[r²SCAN+U] LaNiIrO6 [P312]: magnetization M = 0.00 Bohr magnetons per atom
[HSE06 hybrid DFT] YAgPd6O8 [Pm-3]: computed band gap = 0.51 eV
[r2SCAN meta-GGA] WNi9Ge2 [P4/mmm]: Im ε_inter at ħω = 0.5 eV = 40, Im ε_inter at ħω = 0.75 eV = 49, Im ε_inter at ħω = 1 eV = 51, Im ε_inter at ħω = 1.25 eV = 54, Im ε_inter at ħω = 1.5 eV = 53, Im ε_inter at ħω = 2 eV = 27
[r2SCAN meta-GGA] ZrPd3In2 [P4/mmm]: 450 nm reflectance = 42 %, 550 nm reflectance = 53 %, 633 nm reflectance = 62 %, 650 nm reflectance = 63 %
[r²SCAN+rVV10] EuOI [P4/nmm], 151Eu Mössbauer spectrum: δIS (Eu, rel. to EuF₃) = 0.1 mm/s
[r2SCAN meta-GGA] As₂SSc₆Te₃ [C2/m, #12]: n(Sc 3d) per atom summed over filled states = 1.9, centre of gravity of the occupied Sc 3d states with respect to the Fermi energy = -2.93 eV, n(As 4s) per atom summed over filled states = 1.6, centre of gravity of the occupied As 4s states with respect to the Fermi energy = -11.63 eV, n(As 4p) per atom summed over filled states = 4.1, centre of gravity of the occupied As 4p states with respect to the Fermi energy = -3.53 eV
[r²SCAN+rVV10] C₇H₄AsF₇N₄S₃ [P1̄, #2]: n(F 2p) per atom summed over filled states = 5.5, occupied F 2p band centre relative to the VBM = -4.57 eV
[r²SCAN+U] AlMnO₅Si [Pnnm, #58]: effective mass of electrons = 3.90 m0
[r²SCAN+rVV10] Ag₃Br₁₂Ca₄Cs [Im3̄, #204]: main component Vzz of the EFG tensor at Cs = 0.00 ×10²¹ V/m², main component Vzz of the EFG tensor at Ag = 13.9 ×10²¹ V/m², asymmetry parameter of the electric field gradient at Ag = 0.05, main component Vzz of the EFG tensor at Ca = 0.28 ×10²¹ V/m², asymmetry parameter of the electric field gradient at Ca = 0.00, Ca NQCC (absolute value) = 0.272 MHz
[r2SCAN meta-GGA] Au₅Mg₄Pd [P4/mmm, #123]: Drude plasma energy ħΩ_p = 7.23 eV, vF,rms = 10.7 ×10⁵ m/s, interconnect figure of merit ρλ = 10.7 ×10⁻¹⁶ Ω m², lowest plasma frequency ωp = 7.15 eV, maximum plasma frequency = 7.39 eV, figure of merit ρλ along the optimal transport axis = 10.5 ×10⁻¹⁶ Ω m²
[r2SCAN meta-GGA] CTi₂ZnZr [P4/mmm, #123]: Im ε_inter at ħω = 3 eV = 14, Im ε_inter at ħω = 5 eV = 11
[r2SCAN meta-GGA] CuOSbSe [Aem2, #39]: crystal density = 6.48 g cm⁻³
[r2SCAN meta-GGA] Al₉Rh₃Y₂ [Cmcm, #63]: N(EF) = 0.33 per eV per atom
[r²SCAN+rVV10] K₂S₃Ti [C2/c, #15]: shear modulus G = 12.4 GPa, Young's modulus = 32.8 GPa, Poisson's ratio (μ) = 0.32, crystal density = 2.37 g cm⁻³, B = 29.4 GPa, AU = 2.8
[r²SCAN+U+rVV10] Cl₇FrTi₂ [P2₁/m, #11]: E above hull = 7 meV/atom, crystal density = 3.48 g cm⁻³, SOC-corrected formation energy = -2.021 eV atom⁻¹
[r2SCAN meta-GGA] In₃Sn₂ [Immm, #71]: ⟨V_Bader⟩(In) = 25.8 Å³, ⟨V_Bader⟩(Sn) = 28.5 Å³